HSE06 gives Y_Al in an amorphous-Al2O3 stack between Mo(110) electrodes carrying 6.2×10¹⁴ additional O per cm² (in the a-Al2O3 dielectric, 8.5 Å from the terminating plane of the electrode at interface 2, first shell of 4 O, density per area 8.9×10¹³ cm⁻²) (remark: one site in one model; the defect moves or rebonds away from this site; includes a wider rearrangement of the stack; a hybrid's energy for a metal is a doubtful reference; not checked against measurements) a formation energy at the electrode's Fermi level (against hcp Y and fcc Al) of 0.03 eV.